Simulation summary

the gas-phase conversion of HfI<sub>4</sub> to Hf(SiCl<sub>3</sub>)I<sub>3</sub> via silylation by SiHCl<sub>3</sub> with release of HI was studied in ωB97M-V//ωB97X-D3(BJ) (remark: not checked against measurements), where its activation enthalpy at 298 K relative to the separated reactants on the singlet surface equals 181.4 kJ/mol.

Ta(CH<sub>3</sub>)<sub>3</sub>Cl<sub>2</sub> + GeH<sub>4</sub> → TaH(CH<sub>3</sub>)<sub>3</sub>Cl + GeH<sub>3</sub>Cl (gas-phase ligand exchange) was studied in r2SCAN-D4//ωB97X-D3(BJ) (remark: not checked against measurements), where its activation enthalpy at 298 K relative to the separated reactants on the singlet surface equals 129.2 kJ/mol.